Relaxed structures from a DFT study of Cr on Al's site at the antiphase boundary on (110) in IrAl (Pm-3m)

They can include metastable forms and reference structures, such as a clean host or a free molecule. Learned potentials proposed many of the starting structures, and made any amorphous part.

A guest at one site (Al65CrIr66, net moment 3.5 μB), relaxed in r2SCAN:
132
Lattice="0 8.4674 0 -8.9811 0 0 -1.4968 0.7234 23.4705" pbc="T T T"
Ir -8.977 1.734 0.933
Ir -5.985 1.734 0.933
Ir -2.99 1.733 0.931
Al -7.481 3.847 0.934
Al -4.489 3.848 0.937
Al -1.492 3.848 0.937
Ir -8.978 5.962 0.934
Ir -5.985 5.963 0.934
Ir -2.991 5.963 0.931
Al -7.481 8.081 0.938
Al -4.486 8.081 0.94
Al -1.495 8.081 0.939
Ir -8.978 3.845 3.039
Ir -5.985 3.844 3.039
Ir -2.991 3.845 3.037
Ir -8.979 8.078 3.039
Ir -5.984 8.078 3.039
Ir -2.991 8.078 3.037
Al -7.482 1.727 3.058
Al -4.489 1.727 3.058
Al -1.493 1.727 3.058
Al -7.482 5.96 3.058
Al -4.489 5.96 3.058
Al -1.493 5.96 3.058
Ir -8.979 1.719 5.144
Ir -5.985 1.719 5.144
Ir -2.992 1.719 5.143
Ir -8.979 5.953 5.144
Ir -5.985 5.953 5.144
Ir -2.992 5.953 5.143
Al -7.482 3.835 5.181
Al -4.488 3.835 5.181
Al -1.494 3.835 5.181
Al -7.482 8.069 5.182
Al -4.488 8.069 5.181
Al -1.494 8.069 5.181
Ir -8.979 3.818 7.244
Ir -5.985 3.818 7.244
Ir -2.992 3.818 7.243
Ir -8.979 8.052 7.244
Ir -5.985 8.051 7.244
Ir -2.991 8.051 7.243
Al -7.482 1.705 7.317
Al -4.488 1.706 7.316
Al -1.494 1.705 7.316
Al -7.482 5.939 7.317
Al -4.488 5.939 7.317
Al -1.494 5.939 7.316
Ir -8.979 1.587 9.365
Ir -5.985 1.587 9.364
Ir -2.991 1.587 9.364
Al -7.482 3.742 9.448
Al -4.488 3.742 9.448
Al -1.495 3.743 9.448
Ir -8.979 5.82 9.364
Ir -5.985 5.82 9.364
Ir -2.991 5.82 9.364
Al -7.482 7.976 9.448
Al -4.488 7.976 9.448
Al -1.494 7.976 9.449
Al -8.976 0.45 11.652
Al -5.983 0.45 11.652
Al -2.989 0.45 11.652
Ir -7.479 2.605 11.735
Ir -4.486 2.605 11.736
Ir -1.493 2.605 11.735
Al -8.976 4.684 11.653
Al -5.982 4.683 11.653
Al -2.989 4.684 11.653
Ir -7.479 6.839 11.736
Ir -4.486 6.839 11.736
Ir -1.492 6.839 11.735
Al -8.976 2.486 13.784
Al -5.984 2.487 13.785
Al -2.988 2.487 13.785
Al -8.976 6.72 13.784
Al -5.984 6.719 13.785
Al -2.988 6.719 13.784
Ir -7.48 4.608 13.854
Ir -4.485 4.608 13.856
Ir -1.491 4.608 13.854
Ir -7.479 8.842 13.854
Ir -4.486 8.841 13.856
Ir -1.492 8.842 13.854
Al -8.976 4.59 15.922
Al -5.985 4.59 15.919
Al -2.987 4.59 15.919
Al -8.976 8.824 15.918
Al -5.981 8.824 15.918
Al -2.991 8.824 15.917
Ir -7.48 2.474 15.953
Ir -4.485 2.473 15.955
Ir -1.491 2.474 15.953
Ir -7.479 6.703 15.952
Ir -4.486 6.704 15.955
Ir -1.492 6.704 15.952
Al -5.982 2.465 18.042
Al -2.989 2.465 18.042
Al -5.982 6.696 18.042
Al -2.99 6.696 18.042
Ir -7.467 8.812 18.047
Ir -1.504 8.812 18.048
Al -8.976 2.453 18.055
Ir -7.48 4.58 18.059
Ir -4.486 4.579 18.062
Ir -1.492 4.58 18.059
Al -8.976 6.707 18.054
Ir -4.486 8.813 18.066
Ir -7.466 2.474 20.174
Ir -4.487 2.459 20.176
Ir -1.508 2.474 20.174
Al -8.977 4.575 20.166
Al -5.98 4.576 20.166
Al -2.993 4.576 20.166
Ir -7.467 6.675 20.175
Ir -4.486 6.691 20.175
Ir -1.506 6.676 20.175
Cr -8.977 8.81 20.168
Al -5.998 8.809 20.167
Al -2.975 8.809 20.167
Al -8.978 2.444 22.274
Al -5.984 2.457 22.288
Al -2.99 2.457 22.288
Ir -7.481 4.573 22.295
Ir -4.487 4.573 22.292
Ir -1.493 4.573 22.295
Al -8.978 6.701 22.275
Al -5.984 6.688 22.288
Al -2.99 6.689 22.288
Ir -7.468 8.806 22.306
Ir -4.487 8.807 22.289
Ir -1.507 8.806 22.306

A guest at one site (Al65CrIr66, net moment 2.8 μB), relaxed in r2SCAN:
132
Lattice="0 8.4674 0 -8.9811 0 0 -1.4968 0.7234 23.4705" pbc="T T T"
Ir -8.978 1.731 0.926
Ir -5.984 1.732 0.926
Ir -2.99 1.731 0.926
Al -7.481 3.848 0.935
Al -4.487 3.848 0.935
Al -1.494 3.848 0.935
Ir -8.978 5.966 0.926
Ir -5.984 5.966 0.926
Ir -2.99 5.965 0.926
Al -7.481 8.082 0.936
Al -4.487 8.082 0.935
Al -1.494 8.082 0.936
Ir -8.978 3.845 3.033
Ir -5.985 3.844 3.033
Ir -2.991 3.844 3.033
Ir -8.978 8.077 3.035
Ir -5.985 8.078 3.034
Ir -2.991 8.078 3.034
Al -7.481 1.726 3.057
Al -4.488 1.726 3.056
Al -1.494 1.726 3.057
Al -7.481 5.96 3.057
Al -4.488 5.96 3.057
Al -1.494 5.96 3.057
Ir -8.978 1.718 5.14
Ir -5.984 1.718 5.141
Ir -2.992 1.718 5.141
Ir -8.979 5.951 5.144
Ir -5.985 5.952 5.142
Ir -2.991 5.952 5.142
Al -7.481 3.834 5.179
Al -4.488 3.834 5.178
Al -1.495 3.834 5.178
Al -7.481 8.068 5.181
Al -4.488 8.068 5.183
Al -1.495 8.068 5.181
Ir -8.979 3.813 7.24
Ir -5.984 3.816 7.24
Ir -2.992 3.816 7.24
Ir -8.979 8.054 7.242
Ir -5.986 8.052 7.245
Ir -2.99 8.051 7.246
Al -7.477 1.705 7.312
Al -4.488 1.703 7.321
Al -1.499 1.704 7.311
Al -7.482 5.938 7.316
Al -4.488 5.939 7.314
Al -1.494 5.938 7.316
Ir -8.98 1.615 9.348
Ir -5.989 1.585 9.369
Ir -2.985 1.586 9.368
Al -4.488 3.739 9.444
Al -7.474 3.753 9.443
Al -1.503 3.754 9.443
Ir -8.978 5.823 9.36
Ir -5.981 5.821 9.36
Ir -2.995 5.821 9.36
Al -7.483 7.973 9.455
Al -4.487 7.979 9.455
Al -1.493 7.972 9.455
Cr -8.975 0.438 11.597
Al -6.002 0.448 11.658
Al -2.97 0.449 11.657
Ir -7.484 2.61 11.732
Ir -4.487 2.605 11.736
Ir -1.487 2.61 11.73
Al -8.976 4.682 11.653
Al -5.97 4.684 11.651
Al -3.001 4.684 11.651
Ir -4.486 6.843 11.741
Ir -7.478 6.818 11.755
Ir -1.494 6.818 11.755
Al -8.977 2.472 13.778
Al -5.983 2.487 13.785
Al -2.99 2.487 13.784
Al -8.977 6.727 13.793
Al -5.98 6.718 13.792
Al -2.992 6.718 13.792
Ir -7.477 4.606 13.856
Ir -4.486 4.605 13.863
Ir -1.496 4.605 13.856
Ir -7.47 8.84 13.864
Ir -4.486 8.842 13.862
Ir -1.501 8.84 13.862
Al -8.977 4.589 15.918
Al -5.985 4.589 15.923
Al -2.987 4.589 15.923
Al -8.977 8.823 15.919
Al -5.984 8.823 15.924
Al -2.988 8.823 15.923
Ir -7.48 2.475 15.959
Ir -4.486 2.472 15.962
Ir -1.492 2.475 15.959
Ir -7.48 6.702 15.965
Ir -4.486 6.704 15.964
Ir -1.492 6.702 15.965
Al -8.977 2.464 18.044
Al -5.984 2.464 18.044
Al -2.988 2.464 18.044
Al -8.977 6.697 18.046
Al -5.983 6.698 18.047
Al -2.989 6.697 18.047
Ir -7.48 4.58 18.07
Ir -4.486 4.58 18.069
Ir -1.492 4.579 18.07
Ir -7.48 8.815 18.068
Ir -4.486 8.814 18.068
Ir -1.492 8.815 18.068
Ir -7.48 2.46 20.176
Ir -4.486 2.459 20.176
Ir -1.493 2.46 20.177
Al -8.977 4.577 20.167
Al -5.983 4.577 20.167
Al -2.99 4.577 20.167
Ir -7.48 6.693 20.176
Ir -4.486 6.693 20.176
Ir -1.493 6.694 20.176
Al -8.977 8.811 20.167
Al -5.984 8.811 20.166
Al -2.989 8.811 20.166
Al -8.977 2.457 22.286
Al -5.984 2.457 22.286
Al -2.99 2.457 22.286
Ir -7.481 4.574 22.287
Ir -4.487 4.574 22.286
Ir -1.493 4.574 22.287
Al -8.977 6.691 22.287
Al -5.984 6.691 22.286
Al -2.99 6.691 22.286
Ir -7.481 8.808 22.286
Ir -4.487 8.808 22.286
Ir -1.493 8.808 22.286

A guest at one site (Al65CrIr66, net moment 2.7 μB), relaxed in r2SCAN:
132
Lattice="0 8.4674 0 -8.9811 0 0 -1.4968 0.7234 23.4705" pbc="T T T"
Ir -8.978 1.732 0.927
Ir -5.984 1.732 0.926
Ir -2.99 1.732 0.926
Al -7.481 3.848 0.935
Al -4.487 3.848 0.935
Al -1.494 3.848 0.935
Ir -8.978 5.966 0.927
Ir -5.984 5.965 0.927
Ir -2.991 5.965 0.926
Al -7.481 8.082 0.935
Al -4.487 8.082 0.935
Al -1.494 8.082 0.935
Ir -8.978 3.845 3.034
Ir -5.985 3.844 3.033
Ir -2.991 3.844 3.033
Ir -8.978 8.079 3.034
Ir -5.985 8.079 3.033
Ir -2.991 8.078 3.034
Al -7.481 1.727 3.057
Al -4.488 1.727 3.057
Al -1.494 1.727 3.057
Al -7.482 5.961 3.057
Al -4.487 5.961 3.057
Al -1.494 5.961 3.058
Ir -8.978 1.72 5.141
Ir -5.985 1.719 5.14
Ir -2.991 1.719 5.14
Ir -8.978 5.953 5.142
Ir -5.985 5.953 5.14
Ir -2.991 5.953 5.141
Al -7.482 3.835 5.18
Al -4.488 3.835 5.179
Al -1.494 3.835 5.18
Al -7.482 8.069 5.18
Al -4.488 8.069 5.18
Al -1.494 8.069 5.18
Ir -8.979 3.818 7.244
Ir -5.985 3.818 7.24
Ir -2.991 3.818 7.24
Ir -8.979 8.051 7.243
Ir -5.985 8.051 7.241
Ir -2.991 8.051 7.242
Al -7.481 1.704 7.318
Al -4.488 1.707 7.312
Al -1.495 1.704 7.318
Al -7.482 5.939 7.319
Al -4.487 5.939 7.313
Al -1.493 5.939 7.319
Ir -8.979 1.587 9.365
Ir -5.983 1.591 9.362
Ir -2.993 1.591 9.363
Al -7.479 3.743 9.446
Al -4.488 3.741 9.446
Al -1.496 3.743 9.446
Ir -8.978 5.818 9.373
Ir -5.982 5.821 9.362
Ir -2.993 5.821 9.363
Al -7.481 7.978 9.449
Al -4.488 7.977 9.443
Al -1.494 7.978 9.45
Al -5.983 0.449 11.648
Al -2.989 0.449 11.649
Al -5.981 4.685 11.649
Al -8.976 0.45 11.662
Ir -7.471 2.602 11.734
Ir -4.487 2.605 11.743
Ir -1.496 2.601 11.732
Al -8.976 4.68 11.661
Al -2.991 4.684 11.65
Ir -7.475 6.839 11.736
Ir -4.486 6.842 11.734
Ir -1.496 6.838 11.736
Cr -8.976 2.496 13.777
Al -5.988 2.483 13.793
Al -2.984 2.482 13.791
Al -8.977 6.716 13.784
Al -5.978 6.72 13.786
Al -2.994 6.72 13.785
Ir -7.47 4.607 13.852
Ir -4.486 4.61 13.861
Ir -1.503 4.607 13.852
Ir -7.477 8.837 13.853
Ir -4.486 8.838 13.86
Ir -1.495 8.837 13.853
Al -8.977 4.577 15.911
Al -5.984 4.59 15.925
Al -2.988 4.59 15.924
Al -8.977 8.831 15.914
Al -5.984 8.82 15.923
Al -2.988 8.82 15.923
Ir -7.469 2.468 15.965
Ir -4.486 2.471 15.966
Ir -1.503 2.468 15.964
Ir -7.48 6.704 15.959
Ir -4.486 6.704 15.964
Ir -1.493 6.703 15.959
Al -8.977 2.463 18.042
Al -2.99 2.463 18.05
Al -8.977 6.697 18.041
Al -5.986 6.697 18.045
Al -2.987 6.697 18.045
Al -5.982 2.463 18.05
Ir -7.481 4.581 18.07
Ir -4.486 4.581 18.07
Ir -1.492 4.581 18.07
Ir -7.48 8.811 18.071
Ir -4.486 8.811 18.07
Ir -1.492 8.811 18.07
Ir -7.481 2.459 20.177
Ir -4.486 2.459 20.177
Ir -1.492 2.459 20.177
Al -8.977 4.576 20.167
Al -5.984 4.577 20.167
Al -2.989 4.577 20.167
Ir -7.481 6.693 20.177
Ir -4.487 6.693 20.176
Ir -1.493 6.693 20.177
Al -8.977 8.81 20.167
Al -5.984 8.81 20.167
Al -2.989 8.81 20.167
Al -8.977 2.457 22.287
Al -5.984 2.457 22.287
Al -2.99 2.457 22.287
Ir -7.481 4.574 22.287
Ir -4.487 4.574 22.286
Ir -1.493 4.574 22.287
Al -8.978 6.691 22.286
Al -5.984 6.691 22.286
Al -2.99 6.691 22.286
Ir -7.481 8.808 22.287
Ir -4.487 8.808 22.286
Ir -1.493 8.808 22.287

A guest at one site (Al65CrIr66, net moment 3.1 μB), relaxed in r2SCAN:
132
Lattice="0 8.4674 0 -8.9811 0 0 -1.4968 0.7234 23.4705" pbc="T T T"
Ir -8.978 1.732 0.928
Ir -5.984 1.732 0.928
Ir -2.991 1.731 0.927
Al -7.481 3.848 0.936
Al -4.487 3.848 0.936
Al -1.494 3.848 0.936
Ir -8.978 5.966 0.928
Ir -5.984 5.966 0.928
Ir -2.991 5.965 0.927
Al -7.481 8.082 0.937
Al -4.488 8.082 0.936
Al -1.493 8.082 0.937
Ir -8.979 3.845 3.035
Ir -5.985 3.845 3.035
Ir -2.991 3.845 3.034
Ir -8.979 8.079 3.035
Ir -5.985 8.079 3.034
Ir -2.991 8.078 3.034
Al -7.482 1.727 3.057
Al -4.488 1.727 3.057
Al -1.494 1.727 3.057
Al -7.482 5.961 3.058
Al -4.488 5.961 3.058
Al -1.494 5.961 3.057
Ir -8.979 1.72 5.141
Ir -5.985 1.72 5.141
Ir -2.991 1.72 5.141
Ir -8.979 5.954 5.141
Ir -5.985 5.953 5.141
Ir -2.991 5.953 5.141
Al -7.482 3.836 5.18
Al -4.488 3.835 5.18
Al -1.494 3.836 5.18
Al -7.482 8.069 5.18
Al -4.488 8.069 5.18
Al -1.494 8.069 5.18
Ir -8.979 3.819 7.243
Ir -5.985 3.818 7.241
Ir -2.991 3.818 7.241
Ir -8.979 8.052 7.241
Ir -5.985 8.051 7.241
Ir -2.991 8.052 7.241
Al -7.482 1.706 7.316
Al -4.488 1.706 7.314
Al -1.494 1.706 7.316
Al -7.482 5.94 7.317
Al -4.488 5.94 7.315
Al -1.494 5.94 7.317
Ir -8.979 1.587 9.363
Ir -5.983 1.588 9.36
Ir -2.992 1.589 9.361
Al -7.482 3.742 9.45
Al -4.488 3.743 9.446
Al -1.494 3.743 9.45
Ir -8.979 5.821 9.367
Ir -5.985 5.82 9.362
Ir -2.991 5.821 9.363
Al -7.481 7.978 9.446
Al -4.488 7.976 9.445
Al -1.495 7.978 9.447
Al -5.981 0.452 11.647
Al -2.99 0.452 11.648
Al -8.976 0.449 11.651
Ir -7.482 2.607 11.735
Ir -4.486 2.606 11.733
Ir -1.49 2.606 11.735
Al -8.976 4.685 11.656
Al -5.986 4.684 11.651
Al -2.986 4.684 11.652
Ir -7.476 6.841 11.732
Ir -4.486 6.839 11.734
Ir -1.494 6.841 11.731
Al -8.976 2.48 13.792
Al -5.982 2.486 13.781
Al -2.989 2.486 13.781
Al -8.976 6.724 13.789
Al -5.981 6.717 13.783
Al -2.99 6.717 13.782
Ir -7.473 8.838 13.85
Ir -1.497 8.837 13.85
Ir -7.477 4.609 13.853
Ir -4.485 4.607 13.854
Ir -1.494 4.608 13.853
Ir -4.486 8.84 13.857
Al -8.977 4.586 15.92
Al -5.98 4.589 15.921
Al -2.992 4.589 15.921
Cr -8.976 8.824 15.932
Al -5.991 8.822 15.923
Al -2.981 8.822 15.923
Ir -7.467 2.478 15.955
Ir -4.486 2.473 15.96
Ir -1.505 2.478 15.954
Ir -7.471 6.696 15.955
Ir -4.486 6.702 15.96
Ir -1.5 6.696 15.955
Al -8.977 2.452 18.033
Al -5.983 2.464 18.046
Al -2.989 2.464 18.046
Al -8.977 6.704 18.036
Al -5.984 6.694 18.046
Al -2.989 6.694 18.047
Ir -7.48 4.578 18.072
Ir -4.486 4.578 18.072
Ir -1.492 4.578 18.072
Ir -7.468 8.81 18.08
Ir -4.486 8.812 18.072
Ir -1.504 8.81 18.08
Ir -7.481 2.46 20.181
Ir -4.486 2.46 20.179
Ir -1.492 2.46 20.18
Al -8.977 4.575 20.165
Al -5.985 4.575 20.168
Al -2.988 4.575 20.168
Ir -7.48 6.69 20.182
Ir -4.487 6.69 20.179
Ir -1.493 6.689 20.182
Al -8.977 8.809 20.168
Al -5.981 8.809 20.173
Al -2.992 8.809 20.172
Al -8.978 2.457 22.287
Al -5.985 2.457 22.287
Al -2.989 2.457 22.287
Ir -7.481 4.574 22.29
Ir -4.487 4.573 22.288
Ir -1.493 4.574 22.29
Al -8.978 6.69 22.287
Al -5.985 6.69 22.287
Al -2.989 6.69 22.287
Ir -7.481 8.807 22.29
Ir -4.487 8.807 22.289
Ir -1.493 8.807 22.29

A guest at one site (Al65CrIr66, net moment 3.6 μB), relaxed in r2SCAN:
132
Lattice="0 8.4674 0 -8.9811 0 0 -1.4968 0.7234 23.4705" pbc="T T T"
Ir -8.991 1.731 0.948
Ir -5.972 1.731 0.947
Ir -2.991 1.732 0.928
Al -7.481 3.837 0.924
Al -4.487 3.849 0.937
Al -1.494 3.849 0.937
Ir -8.978 5.965 0.935
Ir -5.985 5.965 0.936
Ir -2.991 5.965 0.932
Al -7.481 8.092 0.925
Al -4.487 8.08 0.938
Al -1.494 8.08 0.938
Ir -8.978 3.847 3.041
Ir -5.985 3.847 3.041
Ir -2.991 3.846 3.038
Ir -8.978 8.075 3.042
Ir -5.985 8.076 3.042
Ir -2.991 8.077 3.039
Al -7.482 1.726 3.061
Al -4.486 1.727 3.061
Al -1.496 1.726 3.061
Al -7.482 5.96 3.056
Al -4.49 5.96 3.059
Al -1.492 5.961 3.059
Ir -8.979 1.719 5.147
Ir -5.985 1.719 5.147
Ir -2.991 1.719 5.145
Ir -8.978 5.953 5.147
Ir -5.986 5.953 5.147
Ir -2.992 5.953 5.144
Al -7.482 3.835 5.181
Al -4.489 3.835 5.181
Al -1.493 3.835 5.181
Al -7.482 8.068 5.181
Al -4.489 8.068 5.181
Al -1.494 8.068 5.181
Ir -8.979 3.817 7.245
Ir -5.985 3.817 7.245
Ir -2.992 3.817 7.244
Ir -8.979 8.051 7.245
Ir -5.985 8.051 7.245
Ir -2.992 8.051 7.244
Al -7.482 1.705 7.318
Al -4.488 1.705 7.317
Al -1.494 1.705 7.318
Al -7.482 5.939 7.317
Al -4.488 5.939 7.317
Al -1.494 5.939 7.316
Ir -8.979 1.586 9.366
Ir -5.984 1.586 9.365
Ir -2.991 1.586 9.365
Al -7.482 3.742 9.448
Al -4.488 3.742 9.448
Al -1.495 3.742 9.448
Ir -8.979 5.82 9.365
Ir -5.985 5.82 9.365
Ir -2.99 5.82 9.364
Al -7.482 7.975 9.449
Al -4.488 7.975 9.449
Al -1.495 7.975 9.449
Al -8.976 0.449 11.654
Al -5.982 0.449 11.653
Al -2.989 0.449 11.654
Ir -7.479 2.605 11.736
Ir -4.486 2.605 11.736
Ir -1.493 2.605 11.736
Al -8.976 4.683 11.653
Al -5.982 4.683 11.653
Al -2.989 4.683 11.653
Ir -7.479 6.838 11.737
Ir -4.487 6.838 11.737
Ir -1.492 6.838 11.736
Al -8.976 2.485 13.784
Al -5.983 2.486 13.784
Al -2.989 2.485 13.784
Al -8.976 6.719 13.784
Al -5.983 6.719 13.785
Al -2.989 6.719 13.785
Ir -7.479 4.607 13.856
Ir -4.485 4.607 13.858
Ir -1.492 4.607 13.856
Ir -7.479 8.841 13.856
Ir -4.485 8.841 13.858
Ir -1.492 8.841 13.856
Al -8.976 4.59 15.92
Al -5.983 4.59 15.921
Al -2.988 4.59 15.921
Al -8.976 8.823 15.92
Al -5.984 8.823 15.921
Al -2.988 8.823 15.921
Ir -7.479 2.472 15.955
Ir -4.486 2.471 15.957
Ir -1.492 2.472 15.955
Ir -7.48 6.705 15.955
Ir -4.485 6.705 15.957
Ir -1.491 6.705 15.955
Al -8.976 2.464 18.041
Al -5.981 2.464 18.041
Al -2.991 2.464 18.04
Al -8.977 6.698 18.045
Al -5.985 6.697 18.042
Al -2.987 6.697 18.042
Ir -7.48 4.582 18.06
Ir -4.486 4.581 18.063
Ir -1.492 4.582 18.06
Ir -7.48 8.811 18.06
Ir -4.486 8.812 18.063
Ir -1.492 8.811 18.06
Ir -7.467 2.459 20.154
Ir -4.486 2.459 20.174
Ir -1.505 2.459 20.155
Al -8.977 4.566 20.177
Al -5.983 4.578 20.164
Al -2.99 4.578 20.164
Ir -7.48 6.693 20.166
Ir -4.486 6.693 20.17
Ir -1.492 6.693 20.166
Al -8.977 8.821 20.178
Al -5.983 8.809 20.164
Al -2.99 8.809 20.164
Cr -8.977 2.457 22.286
Al -5.999 2.457 22.286
Al -2.975 2.457 22.286
Ir -7.466 4.592 22.286
Ir -4.487 4.575 22.286
Ir -1.508 4.592 22.285
Al -8.977 6.691 22.286
Al -5.98 6.691 22.286
Al -2.993 6.691 22.286
Ir -7.466 8.79 22.287
Ir -4.487 8.807 22.286
Ir -1.508 8.79 22.286
